{"compound": "AgMn₆(P₃O₁₀)(P₂O₇)₂", "space_group": "No. 11", "method": "r2SCAN+U", "formation energy per atom [eV atom⁻¹]": -2.38}
{"compound": "AgCuZnSnTe₄", "space_group": "No. 82", "system": "(103) face", "method": "r2SCAN+rVV10", "γ_surf [J m-2]": 0.49}
{"compound": "Nb₅B₆", "space_group": "No. 65", "system": "(151) face", "method": "r²SCAN", "γ_surf [J m-2]": 3.08}
{"compound": "NaIn(SeO₄)₂", "space_group": "No. 12", "method": "HSE", "calculated bandgap energy [eV]": 4.53}
{"compound": "RbCrF₆", "space_group": "No. 148", "method": "r2SCAN+U", "calculated Eg^dir [eV]": 0.89}
{"compound": "CdInCrS₄", "space_group": "No. 74", "method": "r2SCAN+rVV10", "formation energy per atom [eV atom⁻¹]": -0.90}
{"compound": "HfSi6Te8", "space_group": "R-3", "method": "r2SCAN+rVV10", "magnetic moment per atom [μB/atom]": 0.00}
{"compound": "CuMnTe₄O₁₀", "space_group": "No. 133", "method": "r2SCAN+U", "remark": "the magnetic order is undecided", "max. atomic moment [Bohr magnetons]": 4.33, "magnetization [T]": 0.00, "ferromagnetic stabilization energy relative to the lowest competing magnetic order [meV per magnetic atom]": -5}
{"compound": "Nd₂Ge₂O₇", "space_group": "No. 227", "method": "r²SCAN", "remark": "4f moments left out", "magnetic moment per atom [μB/atom]": 0.00}
{"compound": "TaNiTe₂", "space_group": "No. 53", "method": "r2SCAN+rVV10", "magnetic moment per atom [μB/atom]": 0.00}
{"compound": "Zr₄AlN₂", "space_group": "No. 63", "method": "r2SCAN+rVV10", "Wulff shape elongation": 1.05, "degree of flatness of the equilibrium particle shape": 1.03, "largest {hkl} Wulff area fraction [%]": 32.9, "Wulff-averaged surface energy [J m-2]": 2.12, "ΔEf (5 nm particle) [eV atom⁻¹]": -1.062, "sphericity of the Wulff shape": 0.93}
{"compound": "IrSi₇O₁₆", "space_group": "No. 5", "method": "r²SCAN", "remark": "the magnetic order is undecided", "magnetic moment per atom [μB/atom]": 0.12}
{"compound": "Ca₂NbO₄Cl", "space_group": "No. 57", "method": "G0W0@r2SCAN, before the exciton", "calculated G0W0 band gap without excitonic effects [eV]": 6.85}
{"compound": "Ba₃Cu₄Sb₄", "space_group": "No. 71", "method": "r²SCAN", "ρ [g/cm3]": 6.77, "energy above the convex hull of competing phases [meV/atom]": 115, "cohesive energy of the solid [eV atom⁻¹]": 3.49, "DOS at the Fermi level [per eV per atom]": 0.14}
{"compound": "beta-InSe", "system": "Pd_In", "method": "the study of a defect in HSE06 (with r2SCAN+rVV10's lattice and size correction)", "defect acceptor ionization energy EA − EV calculated with HSE06 [eV]": 0.50, "ionisation energy of the defect's deepest level with respect to the nearer band edge (HSE06) [eV]": 0.50}
{"compound": "Mn₃Co", "space_group": "No. 71", "method": "r²SCAN", "formation energy per atom [eV atom⁻¹]": -0.12}